| Formula | Symmetry | Method | Result |
|---|---|---|---|
| magnesium phosphide (MgP) | P4_2/mnm | hybrid DFT (HSE06) | electronic permittivity 6.42; refractive index 2.53; birefringence 0.054; reflectance below the gap 0.188; electronic polarisability 6.93 Å³ per formula unit |
| KNbSi2O7 | P4bm | DFT (r2SCAN) | electronic permittivity 3.01; ionic permittivity 6.27; refractive index 1.73; birefringence 0.008; reflectance below the gap 0.072; electronic polarisability 15.0 Å³ per formula unit |